{"compound": "gas-phase ligand exchange SiH(CH3)3 + Si(CH3)3(N(CH3)2) → SiH(CH3)2(N(CH3)2) + Si(CH3)4", "method": "ωB97X-D3(BJ)", "reaction entropy at 298 K and 1 bar [J/(mol K)]": -6.1, "zero-point contribution to the reaction enthalpy [kJ/mol]": 0.0}
{"compound": "gas-phase reaction Ta(NH₂)₃I₂ + NH₃ → Ta(NH₂)₄I + HI", "method": "ωB97X-D3(BJ)", "reaction entropy at 298 K and 1 bar [J/(mol K)]": 0.0, "zero-point contribution to the reaction enthalpy [kJ/mol]": -8.7}
{"compound": "gas-phase ligand-exchange reaction RhH₂F₄ + SiH₄ → RhH₃F₃ + SiH₃F", "method": "ωB97X-D3(BJ)", "remark": "a species has a lower, rearranged form; a species is a high-lying quartet, not what would really form", "reaction entropy at 298 K and 1 bar [J/(mol K)]": 19.4, "zero-point contribution to the reaction enthalpy [kJ/mol]": 9.7}
{"compound": "gas-phase abstraction reaction Al(CH₃CH(CH₃)O)(CH₃)₂ + O → Al(CH₃CH(CH₂)O)(CH₃)₂ + OH", "method": "ωB97X-D3(BJ)", "reaction entropy at 298 K and 1 bar [J/(mol K)]": 22.9, "zero-point contribution to the reaction enthalpy [kJ/mol]": -16.9}
{"compound": "gas-phase ligand exchange Ti(N(CH3)2)2Cl2 + Al(CH3)3 → Ti(N(CH3)2)(CH3)Cl2 + Al(N(CH3)2)(CH3)2", "method": "ωB97X-D3(BJ)", "reaction entropy at 298 K and 1 bar [J/(mol K)]": 0.7, "zero-point contribution to the reaction enthalpy [kJ/mol]": 1.5}
{"compound": "the gas-phase ligand exchange Rh(C2H4)2(acac) + GeH4 → RhH(C2H4)2 + GeH3OC(CH3)(CHC(CH3)(O))", "system": "acac: acetylacetonate", "method": "ωB97X-D3(BJ)", "reaction entropy at 298 K and 1 bar [J/(mol K)]": 64.1, "zero-point contribution to the reaction enthalpy [kJ/mol]": -3.0}
{"compound": "the gas-phase reaction Lu(OMe)3 → LuH(OMe)2 + HCHO", "method": "PBE0-D3(BJ)", "remark": "not checked against measurements", "reaction entropy at 298 K and 1 bar [J/(mol K)]": 162}
{"compound": "gas-phase ligand-exchange reaction MoI₄ + SiH(CH₃)₃ → MoHI₃ + SiI(CH₃)₃", "method": "ωB97X-D3(BJ)", "reaction entropy at 298 K and 1 bar [J/(mol K)]": 23.1, "zero-point contribution to the reaction enthalpy [kJ/mol]": -2.8}
{"compound": "gas-phase reaction SiCl(CH₃)₃ + HI → SiClI(CH₃)₂ + CH₄", "method": "ωB97X-D3(BJ)", "reaction entropy at 298 K and 1 bar [J/(mol K)]": 1.9, "zero-point contribution to the reaction enthalpy [kJ/mol]": 9.7}
{"compound": "gas-phase protolysis Pt(acac)2 + CH3CH(CH3)OH → Pt(CH3CH(CH3)O)(acac) + Hacac", "system": "Hacac: acetylacetone (enol), acac: acetylacetonate", "method": "ωB97X-D3(BJ)", "remark": "a species has a lower, rearranged form", "reaction entropy at 298 K and 1 bar [J/(mol K)]": 19.0, "zero-point contribution to the reaction enthalpy [kJ/mol]": -4.1}
{"compound": "gas-phase ligand exchange SnCl2 + SiH3N(CH3)2 → Sn(N(CH3)2)Cl + SiH3Cl", "method": "ωB97X-D3(BJ)", "reaction entropy at 298 K and 1 bar [J/(mol K)]": -16.6, "zero-point contribution to the reaction enthalpy [kJ/mol]": -0.1}
{"compound": "the gas-phase abstraction RuF5 + GeH3 → RuF4 + GeH3F", "method": "ωB97X-D3(BJ)", "reaction entropy at 298 K and 1 bar [J/(mol K)]": 4.7, "zero-point contribution to the reaction enthalpy [kJ/mol]": 6.1}
{"compound": "gas-phase reaction W(PF3)5 → W(PF3)4 + PF3", "method": "PBE0-D3(BJ)", "remark": "this method missed its lab check", "reaction entropy at 298 K and 1 bar [J/(mol K)]": 173}
{"compound": "gas-phase reaction MoOCl₄ + CH₃SH → MoO(CH₃S)Cl₃ + HCl", "method": "ωB97X-D3(BJ)", "reaction entropy at 298 K and 1 bar [J/(mol K)]": -15.9, "zero-point contribution to the reaction enthalpy [kJ/mol]": -3.7}
{"compound": "gas-phase ligand-exchange reaction Ti(CH₃)₂I₂ + Al(CH₃)₃ → Ti(CH₃)₃I + Al(CH₃)₂I", "method": "ωB97X-D3(BJ)", "reaction entropy at 298 K and 1 bar [J/(mol K)]": 16.6, "zero-point contribution to the reaction enthalpy [kJ/mol]": -2.8}
{"compound": "gas-phase ligand-exchange reaction VOCl₃ + SiH₂I₂ → VOCl₂I + SiH₂ClI", "method": "ωB97X-D3(BJ)", "reaction entropy at 298 K and 1 bar [J/(mol K)]": 15.3, "zero-point contribution to the reaction enthalpy [kJ/mol]": 0.4}
{"compound": "gas-phase ligand exchange Hf(N(CH3)2)3Cp + AlH3 → HfH(N(CH3)2)3 + AlH2Cp", "method": "ωB97X-D3(BJ)", "reaction entropy at 298 K and 1 bar [J/(mol K)]": 39.9, "zero-point contribution to the reaction enthalpy [kJ/mol]": 1.2}
{"compound": "the gas-phase protolysis Zr(NH2)2F2 + NH3 → Zr(NH2)3F + HF", "method": "ωB97X-D3(BJ)", "reaction entropy at 298 K and 1 bar [J/(mol K)]": -9.7, "zero-point contribution to the reaction enthalpy [kJ/mol]": -6.0}
{"compound": "the gas-phase protolysis Ti(NH2)3F + NH3 → Ti(NH2)4 + HF", "method": "ωB97X-D3(BJ)", "reaction entropy at 298 K and 1 bar [J/(mol K)]": 0.7, "zero-point contribution to the reaction enthalpy [kJ/mol]": -8.1}
{"compound": "gas-phase reaction of the N,N'-dimethylacetamidinate complex Ir(Me-amd)(CO)₂ with N₂H₄ to form Ir(NH₂NH)(CO)₂ and N,N'-dimethylacetamidine", "system": "HMe-amd: N,N'-dimethylacetamidine, Me-amd: N,N'-dimethylacetamidinate", "method": "ωB97X-D3(BJ)", "reaction entropy at 298 K and 1 bar [J/(mol K)]": 13.9}
{"compound": "gas-phase protolysis WHCp2(OH) + H2O → WCp2(OH)2 + H2", "method": "ωB97X-D3(BJ)", "reaction entropy at 298 K and 1 bar [J/(mol K)]": -39.0, "zero-point contribution to the reaction enthalpy [kJ/mol]": -11.8}
{"compound": "gas-phase reaction TiBr₄ + PH₃ → Ti(PH₂)Br₃ + HBr", "method": "ωB97X-D3(BJ)", "reaction entropy at 298 K and 1 bar [J/(mol K)]": 22.4, "zero-point contribution to the reaction enthalpy [kJ/mol]": -5.7}
{"compound": "gas-phase reaction Ni(dmap)2 + CH₃ → Ni(CH₃N(CH₃)CH₂CH(CH₂)O)(dmap) + CH₄", "system": "dmap: 1-dimethylamino-2-propoxide", "method": "ωB97X-D3(BJ)", "reaction entropy at 298 K and 1 bar [J/(mol K)]": 9.5, "zero-point contribution to the reaction enthalpy [kJ/mol]": 0.0}
{"compound": "gas-phase ligand-exchange reaction RhH₂F₄ + BH₃ → RhH₃F₃ + BH₂F", "method": "ωB97X-D3(BJ)", "remark": "a species has a lower, rearranged form; a species is a high-lying quartet, not what would really form", "reaction entropy at 298 K and 1 bar [J/(mol K)]": 19.9, "zero-point contribution to the reaction enthalpy [kJ/mol]": 10.2}
{"compound": "the gas-phase ligand exchange ZrH2Cl2 + BH3 → ZrH3Cl + BH2Cl", "method": "ωB97X-D3(BJ)", "reaction entropy at 298 K and 1 bar [J/(mol K)]": 8.9, "zero-point contribution to the reaction enthalpy [kJ/mol]": -2.5}
{"compound": "gas-phase ligand-exchange reaction WH₃Cl₃ + AlH₃ → WH₄Cl₂ + AlH₂Cl", "method": "ωB97X-D3(BJ)", "reaction entropy at 298 K and 1 bar [J/(mol K)]": 25.3, "zero-point contribution to the reaction enthalpy [kJ/mol]": 4.5}
{"compound": "the gas-phase ligand exchange SnH3Cl + BH3 → SnH4 + BH2Cl", "method": "ωB97X-D3(BJ)", "reaction entropy at 298 K and 1 bar [J/(mol K)]": -1.2, "zero-point contribution to the reaction enthalpy [kJ/mol]": -1.0}
{"compound": "gas-phase reaction Ti(SiMe3)(OMe)3 → Ti(OMe)3 + SiMe3", "method": "PBE0-D3(BJ)", "remark": "not checked against measurements", "reaction entropy at 298 K and 1 bar [J/(mol K)]": 188}
{"compound": "the gas-phase protolysis IrH3F3 + H2 → IrH4F2 + HF", "method": "ωB97X-D3(BJ)", "remark": "a species has a lower, rearranged form; a species is a high-lying quartet, not what would really form", "reaction entropy at 298 K and 1 bar [J/(mol K)]": 30.8, "zero-point contribution to the reaction enthalpy [kJ/mol]": 6.2}
{"compound": "gas-phase reaction SiH₂Cl₂ + CH₃CH(CH₃)OH → SiHCl₂OCH(CH₃)₂ + H₂", "method": "ωB97X-D3(BJ)", "reaction entropy at 298 K and 1 bar [J/(mol K)]": -57.9}
{"compound": "gas-phase ligand-exchange reaction TiBr₄ + TiCl₄ → TiBr₃Cl + TiBrCl₃", "method": "ωB97X-D3(BJ)", "reaction entropy at 298 K and 1 bar [J/(mol K)]": 24.8, "zero-point contribution to the reaction enthalpy [kJ/mol]": 0.1}
{"compound": "the gas-phase abstraction TaCl5 + GeH3 → TaCl4 + GeH3Cl", "method": "ωB97X-D3(BJ)", "reaction entropy at 298 K and 1 bar [J/(mol K)]": 18.6, "zero-point contribution to the reaction enthalpy [kJ/mol]": 7.2}